DFT results

| formula | case | functional | remark | result |
|---|---|---|---|---|
| fluorinated (101) surface of anatase TiO$_2$ carrying 5.2 terminal (singly bonded) and 5.2 bridging F per nm² | Cl atom (in Cl2MoO2; bonded to Mo; one of 2 alike) of reacted MoO2Cl2 (turned into Cl2FMoO2 (with F from the slab, on F and Ti)), at a coverage of 0.86/nm² | PBEsol ΔSCF on r²SCAN+rVV10 geometries | its lab check passed, but had no case like this; other products may be lower | core-level Cl 2p3/2 binding energy (from the vacuum level of the adsorbate-free surface, calibrated to one measured line) 205.38 eV |
| bare CoSi2(111), ending in a Si-Co-Si trilayer | Cl atom (bonded to W, and to Si of the surface; one of 2 alike) of intact adsorbed WOCl4, coverage 0.91 per nm² | RPBE ΔSCF on r²SCAN+rVV10 geometries | its lab check passed, but had no case like this; partly dissociated, with a bond stretched by over 18%; at best metastable, as a reacted form is lower | core-level Cl 2p3/2 binding energy (from the Fermi level, calibrated to one measured line) 198.74 eV |
| bare monoclinic-phase ZrO$_2$ ($\bar{1}$11) substrate | Cl atom (bonded to B, and to Zr of the surface; one of 2 alike) of intact adsorbed BCl3, at a coverage of 0.75/nm² | r²SCAN ΔSCF on r²SCAN+rVV10 geometries | its lab check passed, but had no case like this | core-level Cl 2p3/2 binding energy (from the vacuum level of the adsorbate-free surface, calibrated to one measured line) 203.99 eV |
| F-covered α-cristobalite SiO$_2$(101) (F coverage = 4.9 nm⁻²) | Cl atom (bonded to Ta; Cl-Ta 2.23 Å) of intact adsorbed TaCl5, at a coverage of 0.61/nm² | PBEsol ΔSCF on r²SCAN+rVV10 geometries | its lab check passed, but had no case like this | core-level Cl 2p3/2 binding energy (from the vacuum level of the adsorbate-free surface, calibrated to one measured line) 206.02 eV |